Computed values

At the PBEsol + transition-state theory with r2SCAN vibrations level, the Rh adatom on Si-terminated B20 RhSi(110) (ideal cut, lowest-energy termination) (remark: the same calculation in r2SCAN missed its lab check on pure metals' adatoms; a lower path may exist) shows a log₁₀(D$_{⊥}$ / cm² s⁻¹) of the defect at 300 °C, perpendicular to [001] of -15.3, a lg(δD) for surface mass transport, δD in cm³/s, T = 100 °C, across [001], stoichiometric crystal of -48.0, a lg(δD) for surface mass transport, δD in cm³/s, T = 300 °C, across [001], stoichiometric crystal of -35.0 and a lg(δD) for surface mass transport, δD in cm³/s, T = 400 °C, across [001], stoichiometric crystal of -31.4. According to PBEsol + transition-state theory with r2SCAN vibrations, the Y vacancy on Al-terminated D019 Al3Y(10-11) (ideal cut, lowest-energy termination) (remark: the same calculation in r2SCAN missed its lab check on pure metals' adatoms; its lowest form is Al vacancy plus Al on Y's site; a lower path may exist; may not be converged with the cell's size; this ideal face wouldn't be stable in equilibrium; an unusually large prefactor, for which the harmonic approximation is untested) has a log10 D$_{defect}$ (cm²/s) at 300 °C, ∥ [010] of -25.1, a log₁₀ δD (surface mass transport, cm³/s, 100 °C, along [010], stoichiometric) of -53.9, a log₁₀ δD (surface mass transport, cm³/s, 300 °C, along [010], stoichiometric) of -37.3 and a log₁₀ δD (surface mass transport, cm³/s, 400 °C, along [010], stoichiometric) of -32.7. At the PBEsol + transition-state theory with r2SCAN vibrations level, the Al adatom on the Al/Cu-terminated (20-1) surface of C2/m CuAl (ideal cut, cell with β = 125°) (remark: the same calculation in r2SCAN missed its lab check on pure metals' adatoms; another, rearranged cut of this plane is lower; this ideal face wouldn't be stable in equilibrium) shows a log10 D$_{defect}$ (cm²/s) at 300 °C, ∥ [0-10] of -7.9. At the r2SCAN + transition-state theory with r2SCAN vibrations level, the Hf adatom on HfSi$_{2}$(021) (C49 structure, Si-terminated) (without surface reconstruction) (remark: this method missed its lab check on pure metals' adatoms; a lower path may exist; uses lower magnetic states in which it wasn't relaxed; another, rearranged cut of this plane is lower; this ideal face wouldn't be stable in equilibrium) shows a log₁₀(D$_{⊥}$ / cm² s⁻¹) of the defect at 300 °C, perpendicular to [100] of -19.4, a lg(δD) for surface mass transport, δD in cm³/s, T = 100 °C, across [100], stoichiometric crystal of -64.6, a lg(δD) for surface mass transport, δD in cm³/s, T = 300 °C, across [100], stoichiometric crystal of -45.3 and a lg(δD) for surface mass transport, δD in cm³/s, T = 400 °C, across [100], stoichiometric crystal of -39.9.